Simulation summary

Task: estimate the r2SCAN+rVV10 result for MgAgBi in F-43m.
Answer: mean atomic volume 24.4 A^3/atom

Q: What does DFT-r2SCAN give for Zr8Co2C in C2/m?
A: The mean net atomic charge of Zr from Bader analysis is 0.78 e, the mean net atomic charge of Co from Bader analysis is -2.01 e and the mean net atomic charge of C from Bader analysis is -2.22 e.

Task: estimate the DFT-r2SCAN result for La4PtGa12 in No. 229.
Answer: interband contribution to ε2 at 3 eV 13 and interband contribution to ε2 at 5 eV 8.7

Task: estimate the r2SCAN+rVV10 result for C13H10CdFNO5 in P-1.
Answer: shear modulus G 6.7 GPa, E 17.7 GPa, Poisson's ratio 0.31, D_calc 2.06 g/cm3, bulk modulus under hydrostatic loading 13.2 GPa and AU 3.5

Task: estimate the DFT-r2SCAN result for Ti3SnB in No. 194.
Answer: average Bader volume per Ti atom 11.6 Å3, average Bader volume per Sn atom 29.5 Å3 and average Bader volume per B atom 13.4 Å3

Q: What does r2SCAN+rVV10 give for Ca2CdAsP in Cmc21?
A: The energy above the hull (EAH) is 0.0 meV per atom, the cohesive energy of the solid is 3.58 eV/atom and the D_calc is 4.07 g/cm3.

Q: What does r2SCAN+rVV10 give for Cs2Cu2NbTe4 in No. 21?
A: The Nb quadrupolar coupling constant CQ (absolute value) is 47.9 MHz, the maximum niobium nuclear quadrupole resonance (NQR) frequency is 7.94 MHz, the electric field gradient Vzz at Te is 17.5 ×10²¹ V/m² and the asymmetry parameter of the electric field gradient at Te is 0.80.

Q: What does DFT-r2SCAN give for V5Mo4Pd in P4/mmm?
A: The number of 3d electrons per vanadium atom in filled states is 3.8, the occupied V 3d band centre relative to EF is -1.75 eV, the number of 4d electrons per molybdenum atom in filled states is 5.4, the occupied Mo 4d band centre relative to EF is -2.25 eV, the number of 4d electrons per palladium atom in filled states is 9.2 and the occupied Pd 4d band centre relative to EF is -3.91 eV.